DFT results

InGaZnO4 in P2/m, Ir on Ga's site, Ga and Zn ordered in rows, charge +3, spin 1/2, about Cs symmetry, nucleus: Zn with 4 O at 1.92 to 2.22 Å, 3.46 Å from the atom with the most spin, mean of 2 alike by DD-PBE0 on HSE06 geometries (remark: the isotropic part lacks core polarization) → isotropic ⁶⁷Zn hyperfine coupling a -1.14 MHz, axial ⁶⁷Zn hyperfine coupling b (A∥ = a + 2b) 0.10 MHz
amorphous indium gallium zinc oxide with an atomic ratio of In:Ga:Zn = 1:1:2, O atom (bonded to 1 In, 1 Ga and 1 Zn at 1.87 to 2.10 Å), defect-free, quenched sample 6 by r²SCAN with semicore states (remark: such values missed their lab check; a learned potential made the glass; the sign means little, as η is near 1) → quadrupole coupling C_Q of ¹⁷O -4.42 MHz
SiH4 adsorbed on hydroxylated α-Al2O3(0001), with 5.1 terminal OH and 5.1 bridging OH per nm², coverage 0.73 per nm², intact by r²SCAN+rVV10 → net Bader charge on the adsorbate 0.01 e, vacuum level shift on adsorption 0.05 eV
amorphous In-Ga-Zn oxide (In:Ga:Zn = 3:1:2), In atom (neighbours O at 2.02, 2.09, 2.14 and 2.21 Å; H at 1.81 Å; nearest metal Zn at 3.01 Å; 1.81 Å from the defect) at an O vacancy holding two H (charge +2; as one H on metal and a hydroxyl; the missing O was bonded to 4 In; nearest metals In at 2.0 Å, In at 2.2 Å, In at 2.3 Å, In at 2.5 Å and Ga at 3.5 Å) by HSE06 on r²SCAN geometries (remark: such values missed their lab check, which had only other elements; a learned potential made the glass; includes a lasting rearrangement of the glass; the sign means little, as η is near 1) → quadrupole coupling C_Q of ¹¹⁵In 195 MHz, field-gradient asymmetry η 0.99
AlTiN2 in #141, H_i defect, another low site, H next to 1 N, 0.90 Å from the nearest ideal N site by PBEsol on rescaled r²SCAN geometries (remark: not checked against measurements) → relative energy (above r2SCAN's most stable site, which has H next to 2 Ti and 4 N and 2 Al; without zero-point energy) 0.04 eV
one lithium atom on an unsupported, defect-free monolayer of GaSe by rev-vdW-DF2 on r²SCAN+rVV10 geometries (remark: not checked against measurements) → barrier to pass through the sheet from where it lands 1.12 eV
gas-phase dissociation InMe(NEtMe) → In(NEtMe) + CH3 by ωB97M-V//ωB97X-D3(BJ) (remark: not checked against measurements) → bond dissociation energy at 0 K 0.82 eV
clean Ru(0001) surface, reaction Ru(dmbd)(CO)3 → C9H9O3Ru* + H* (by C-H scission; Ru(dmbd)(CO)3 = tricarbonyl(2,3-dimethylbutadiene)ruthenium) at a full inhibitor layer of aniline (bound by aniline → C6H6N* + ½ H2; 1.9 per nm²), 1.57 nm² cell by optB88-vdW//r²SCAN+rVV10 (remark: not checked against measurements; other bonds change too) → reaction energy (from the separated reactants to the adsorbed products) -2.13 eV
Cu3Al in Pmmn, stoichiometric crystal, with the a axis shorter than b by PBEsol + transition-state theory with r²SCAN vibrations (remark: the same calculation in r2SCAN missed its lab check on diffusion in compounds; leaves out a mechanism that could be faster; a lower path may exist) → Arrhenius activation energy at 300 °C of the net-transport (not tracer) diffusivity of Al (along a) 2.22 eV, log10 of the net-transport (not tracer) diffusivity of Al in cm²/s at 100 °C (along a) -31.5, log10 of the net-transport (not tracer) diffusivity of Al in cm²/s at 300 °C (along a) -21.0, log10 of the net-transport (not tracer) diffusivity of Al in cm²/s at 400 °C (along a) -18.1
Co solute at the Σ9 (114)[1-10] STGB in bcc W, substituting for W, 1.17 solute atoms per nm² by r²SCAN (remark: the functionals differ on the solute's moment) → magnetic moment of the Co solute 1.25 μB
peroxide O-O dimer (self-trapped holes, defect charge +2) in amorphous In-Ga-O (1:1 In:Ga), on atoms within a few Å of an O site at the top of the valence band, originally bonded to In at 2.00 Å, In at 2.04 Å by DD-PBE0 (remark: a learned potential made the glass; not checked against measurements, and a related check on crystals missed; a single hole may be bound too weakly; one site in one model; includes a lasting rearrangement of the glass) → effective correlation energy U -0.50 eV
the reaction C2H6* → 2 CH3* on Si-terminated tetragonal MoSi2(112) by rev-vdW-DF2 (remark: not checked against measurements) → reaction energy (each species adsorbed separately) -1.24 eV
perovskite BaTiO3:Sn (7 Sn_Ti per 8 f.u.), one quasi-random cell, stress-free, space group Pm-3m, pseudocubic axes a ≤ b ≤ c, single domain at 0 K and fixed strain by PBEsol (remark: the same calculation in r2SCAN+rVV10 missed its lab check; its symmetry isn't settled) → mean static permittivity 28.2, static permittivity along a 28.2, static permittivity along b 28.2, static permittivity along c 28.2
diffusion of the interstitial C in bulk tetragonal WSi2 by r²SCAN (remark: this method missed its lab check) → migration barrier 0.88 eV
Mn at the Σ17 (410)[001] symmetric tilt grain boundary in fcc Cu, 1.26 solute atoms per nm² by RPBE (remark: the same calculation in r2SCAN missed its lab check) → segregation energy from its most stable site in bulk Cu (negative if bound) (most stable site) -0.38 eV
Si-Ge bond breaking by OH⁻(aq) in SiGe modeled as a SiH(OH)2-GeH3 cluster, 3 further explicit waters, etchant at 1 mol/L, associative path by LC-ωPBE-D3(BJ)/SMD//B3LYP-D4 (remark: this method missed its lab check) → Gibbs energy of the reactant complex relative to the separated reactants (25 °C) -2.8 kJ/mol, Gibbs energy of the first transition state relative to the separated reactants (Si-O forms, 25 °C) 43.6 kJ/mol, Gibbs energy of the first intermediate relative to the separated reactants (adduct, 25 °C) 10.6 kJ/mol, Gibbs energy of the second intermediate relative to the separated reactants (with the bond broken and a new group on the center, 25 °C) -23.7 kJ/mol, Gibbs energy of the third transition state relative to the separated reactants (H transfer, 25 °C) -5.2 kJ/mol, Gibbs energy of the product complex relative to the separated reactants (25 °C) -101.7 kJ/mol
Ta2Si in #140, vacancies created by randomly removing Si atoms, 6.2 per 100 lattice sites, or 19% of the Si sites by PBEsol → density 13.9 g/cm³, volume change from the perfect crystal with as many sites (uncertain by 0.5 points or more) -2.8 %
amorphous indium gallium zinc oxide with an atomic ratio of In:Ga:Zn = 1:3:2, 13 O atoms (those within 4 Å of the defect) at interstitial H (charge -1; as H on metal; nearest metals In at 1.8 Å, Zn at 2.2 Å, Zn at 2.9 Å, Zn at 2.9 Å and Ga at 3.1 Å) by r²SCAN (remark: not checked against measurements; a learned potential made the glass; usually not the lowest form at this charge; includes a lasting rearrangement of the glass; without the cell's charged background, about 0.2 eV higher per unit of positive charge) → mean initial-state O 1s binding-energy shift (relative to the same atoms without the defect) -0.07 eV
the gas-phase dissociation HfCl4(CO) → HfCl4 + CO by ωB97M-V//ωB97X-D3(BJ) (remark: not checked against measurements) → bond dissociation energy at 0 K 0.23 eV
polar Pca2₁ HfO2 with cation-site fractions of 3.12% La and 3.12% Ta, stress-free, one quasi-random Hf30LaTaO64 cell by HSE06 (remark: not checked against measurements) → Hill bulk modulus 210 GPa, Hill shear modulus 113 GPa
the gas-phase dissociative electron attachment e⁻ + AlF3(CO) → AlF2(CO) + F⁻ by B2GP-PLYP-D3(BJ)//ωB97X-D3(BJ) (remark: not checked against measurements) → thermochemical threshold energy at 0 K 3.52 eV
amorphous indium gallium zinc oxide with an atomic ratio of In:Ga:Zn = 2:2:1, O atom (neighbours Ga at 1.87 Å (which has 4 O), Zn at 2.03 Å (4 O), In at 2.26 Å (6 O), In at 2.61 Å (6 O)), defect-free, quenched sample 8 by LAK ΔSCF on r²SCAN geometries (remark: not checked against measurements; a learned potential made the glass) → core-level O 1s binding-energy shift (relative to its element's mean in the defect-free film) -0.37 eV
hydroxylated monoclinic ZrO2(-111), with 4.5 bridging OH per nm², carrying the product of O-H* + RuCp2 → O-Ru(C5H5)* + CpH, reaction Ru(C5H5)* + H2 → RuH(C5H5)* + H* (with that H on an atom that held the fragment), 1.33 nm² cell by optB88-vdW//r²SCAN+rVV10 (remark: not checked against measurements; a lower path may exist; the precursor's own reaction is doubtful) → activation barrier (from the adsorbed state) 0.97 eV, transition-state energy (relative to the separated reactants) 0.90 eV
O vacancy occupied by a single H atom in amorphous In-Ga-Zn-O (In:Ga:Zn = 2:1:2), mean over sites by r²SCAN + transition-state theory (remark: a learned potential made the glass; not checked against measurements) → log10 of the lowest-barrier hop's rate per second (charge +1, H moves among the metals, at 100 °C) -9.9, log10 of the lowest-barrier hop's rate per second (charge +1, H moves among the metals, at 250 °C) -3.3, log10 of the lowest-barrier hop's rate per second (charge +1, H moves among the metals, at 400 °C) 0.4
clean C54-TiSi2(001), surface Ti atom (bonded to 8 Si, and to Co of the adsorbate; level with the adsorbate-free surface's top heavy atom) beside reacted CoCp(CO)2 (split into C5H5Co (on Si and Ti), CO (on Ti) and CO (on Si and Ti)), coverage 0.64 per nm² by PBEsol ΔSCF on r²SCAN+rVV10 geometries (remark: its lab check passed, but had no case like this; the thin slab distorts; the surface is metastable, as it has a lower form; its calibration, in a metal, may not carry over; other products may be lower) → core-level Ti 2p3/2 binding energy (from the Fermi level, calibrated to one measured line) 453.96 eV
m-HfO2, F_O defect, charge 0, spin 1/2, on the O site with 3 Hf at a mean 2.08 Å, about C1 symmetry, nucleus: Hf with 7 O at 2.07 to 2.25 Å, 3.2 Å from the atom with the most spin by PBEsol on HSE06 geometries → net spin on the atom (in its Voronoi cell) 0.135 electrons
Br-doped SnO2 (P42/mnm, 3.12% of O sites substituted, 1.7×10²¹ cm⁻³), periodic array of neutral dopants, at the undoped r2SCAN lattice, site symmetry m, no spin-orbit coupling by TASK on r²SCAN geometries (remark: not checked against measurements; another form is close in energy, and other methods may prefer it) → Fermi level above the conduction band edge (undoped host with as many electrons in rigid bands) 1.494 eV, density of states at the Fermi level (undoped host with as many electrons in rigid bands) 2.3e+21 per eV per cm³
α-cristobalite SiO2 cut along the (101) plane and hydroxylated to 4.9 Q³ Si–OH groups per nm², etch step (*O)3Si(CF3) + HF(g) + H2O(g) → (*O)2SiF(CF3) + *OH + H2O(g) (HF breaking the Si-O back bond, with H2O as the proton's relay), 1.63 nm² cell by r²SCAN+rVV10 (remark: the saddle may be that of another motion; charges from the smooth valence density) → Bader charge of the reacting Si atom at the transition state 3.14 e, Bader charge of the reacting F atom at the transition state -0.83 e
2Ga+1Al-backed N dangling-bond trap near SiO2 on polar-face Al0.25Ga0.75N, 1.1 Å into the Al0.25Ga0.75N from interface 2, the N face, (000-1), of Al0.25Ga0.75N against SiO2 by HISS (remark: one site in one model; shallow levels aren't counted) → stable charge with the Fermi level at the VBM of Al0.25Ga0.75N 0.00 e, stable charge with the Fermi level at the CBM of Al0.25Ga0.75N -1 e
an isolated pair of neutral H and Si atoms, lowest electronic state found, relative to the separate atoms by scalar-relativistic PBE0 (remark: not checked against measurements) → interaction energy (1.2 Å apart) -1.739 eV
two-atom system of uncharged Cr and W in free space, lowest electronic state found, relative to the separate atoms by scalar-relativistic MP2 (remark: not checked against measurements; lacks spin-orbit coupling, which matters here) → interaction energy (1.1 Å apart) 63.58 eV, interaction energy (2 Å apart) -0.510 eV
C–H bond cleavage of C5H6* to C5H5* and H* over Al-terminated RuAl(100) by optB88-vdW//rev-vdW-DF2 (remark: not checked against measurements) → reaction energy (each species adsorbed separately) 0.01 eV